Computed values

Within r2SCAN on HSE06 geometries, Ga on Si's site next to a vacancy of Si in diamond cubic Si (Fd-3m) (charge 0, spin 1/2, about Cs symmetry, nucleus: Si with 4 Si at 2.36 Å, 5.92 Å from the atom with the most spin) is found to have a Voronoi atomic spin population ρ of 0.013 electrons.
Within r2SCAN+rVV10, the reaction P=O + HF → P(F)-OH of one molecule with one P=O bond in phosphosilicate glass with one P to eight Si (modelled as Si32P4O74) (at one 1.46 Å bond picked for a low transition state, with the attacked P bonded to 4 O, and the double bond's O to 1 P) (remark: not checked against measurements; the glass is a bond-switching model) is found to have a pre-reaction complex (PRC) formation energy from the free gas molecule and the empty glass host of -0.65 eV.
Within r2SCAN+rVV10//rev-vdW-DF2, the dissociation of adsorbed CH$_{3}$C(O)CHCHCHC into adsorbed CH$_{2}$C(O)CHCHCHC and H on Rh(211) (remark: the same calculation in rev-vdW-DF2 missed its lab check; the slab's lower magnetic state isn't used) is found to have a reaction barrier measured from the adsorbed reactant of 0.57 eV.
Within r2SCAN + transition-state theory, H interstitial in amorphous In-Ga-Zn-O (In:Ga:Zn = 1:1:2) (averaged across sites) (remark: a learned potential made the glass; not checked against measurements) is found to have a log10 proton hopping rate [s⁻¹], lowest-E$_{a}$ jump to a neighboring O, charge +1, 100 °C of 4.8, a log10 proton hopping rate [s⁻¹], lowest-E$_{a}$ jump to a neighboring O, charge +1, 250 °C of 7.1 and a log10 proton hopping rate [s⁻¹], lowest-E$_{a}$ jump to a neighboring O, charge +1, 400 °C of 8.3.
An O atom (bonded to 1 In, 1 Ga and 1 Zn; 2.27 Å from the defect) at an O vacancy holding one H (charge -1; as H on metal; the missing O was bonded to 1 In, 1 Ga and 2 Zn; nearest metals Zn at 1.7 Å, Ga at 2.0 Å, Zn at 2.3 Å, In at 2.5 Å and Zn at 3.2 Å) in InGaZnO$_{4}$ (amorphous, low density, 4.75 g/cm³) was studied in r²SCAN (remark: not checked against measurements; a learned potential made the glass; it may ionize in a larger cell; metals trap two of the electrons, and in HSE06 such forms are almost never as stable as charge +1; without the cell's charged background, about 0.2 eV higher per unit of positive charge; with the core hole its sign may differ), where its O 1s binding energy shift in the initial-state approximation, relative to the O mean in the pristine film equals -0.30 eV and its O 1s binding energy shift without final-state effects, relative to the same atom in the absence of the defect equals -0.15 eV.
Within r²SCAN, amorphous indium zinc oxide (2:1 In:Zn) with one O replaced by F (in place of an O atom that had three In nearest neighbors at 2.05, 2.11 and 2.13 Å) (remark: a learned potential made the glass; not checked against measurements; one site in one model) is found to have an O-vacancy filling reaction energy vs. ½F$_{2}$ (q$_{empty}$ = 0, q$_{filled}$ = +1, E$_{F}$ at CBM, favorable below zero) of -4.75 eV and an O-vacancy filling reaction energy vs. ½F$_{2}$ (q$_{empty}$ = +2, q$_{filled}$ = +1, E$_{F}$ at CBM, favorable below zero) of -4.32 eV.
Within r2SCAN+rVV10, O-deficient, Ba-doped monoclinic ZrO$_{2}$ (P21/c), 3.12% of cation sites holding Ba and 1.56% of O sites empty for charge neutrality (ε$_{xx}$ = ε$_{yy}$ = +1% referred to the polar phase's (001) plane, this phase's own lowest-energy orientation, one SQS realization, Zr$_{31}$BaO$_{63}$) is found to have an effective coordination number of Ba of 5.9, a mean bond length at Ba sites of 2.566 Å, an effective coordination number of Zr of 6.6, a mean bond length at Zr sites of 2.147 Å, an effective coordination number of O of 3.4 and a mean bond length at O sites of 2.148 Å.
Within rev-vdW-DF2//r2SCAN+rVV10, the reaction O-H* + (O)2ZrCl2* → (O)3ZrCl* + HCl (later ligand exchange; following O-H* + ZrCl4 → O-ZrCl3* + HCl and then O-H* + O-ZrCl3* → (O)2ZrCl2* + HCl; the grafted Zr is bonded to two O and one OH of the surface) on a-SiO$_{2}$ with 4.1 OH/nm² (in-plane supercell area 1.45 nm²) (remark: r2SCAN+rVV10 missed its lab check on barriers; one patch of a glass that a learned potential made) is found to have an activation energy E$_{a}$ of 0.88 eV, a ΔE‡_rev (adsorbed products) of 0.27 eV and an overall barrier height, largest energy difference between any state and a later, higher one, counting desorption of 1.17 eV.
Within PBEsol on HSE06 geometries, Ge on Si's site in Si2N2O (Cmc21) (charge -1, spin 1/2, about C1 symmetry, nucleus: N with 2 Si at 1.70 Å and 1 Ge at 1.93 Å, 1.93 Å from the atom with the most spin) (remark: this charge is never the stable one) is found to have a ¹⁴N isotropic hyperfine coupling constant of 14.5 MHz, a ¹⁴N dipolar HFCC A$_{dip}$ (A∥ = A$_{iso}$ + 2A_dip) of 1.04 MHz, an e²Qq/h (¹⁴N) of -2.32 MHz and a Voronoi atomic spin population ρ of 0.025 electrons.
Within r2SCAN-D4/SMD//B3LYP-D4 with no outer waters, the addition of one CH$_{2}$N$_{5}$⁻ ligand to [Ag(H$_{2}$O)$_{5}$]⁺ in water to form neutral [Ag(CH$_{2}$N$_{5}$)(H$_{2}$O)] with loss of 4 H$_{2}$O (ligand, in any protonation state: 5-aminotetrazolate) (remark: the same calculation in ωB97M-V/SMD missed its lab check; the method's mean absolute error on like measurements is 8.8 log units; a structure keeps a stray imaginary mode) is found to have a common logarithm of the equilibrium binding constant at 25 °C of 9.7.
an anatase TiO$_{2}$ supercell of 12 formula units with 2 Ti replaced by Al and 1 O vacancy (minimum-energy configuration among those examined, no residual stress, sp. gr. C2/m, anatase parent-cell axes (a ≤ b)) was studied in LDA (remark: not checked against measurements), where its a equals 3.634 Å, its unit-cell edge length b equals 3.775 Å, its c-axis length equals 9.622 Å, its formula-unit volume equals 32.97 Å3 and its maximum lattice angle deviation from 90° equals 2.2 °.
Within harmonic transition-state theory on rev-vdW-DF2, the reaction C2* → 2 C* on Al/Sc-terminated Al3Sc(111) (remark: this method missed its lab check on barriers; an adsorbed atom has sunk below the surface) is found to have a log10 of the site-normalized backward rate constant in s⁻¹ at unit coverages, 300 °C of -2.7.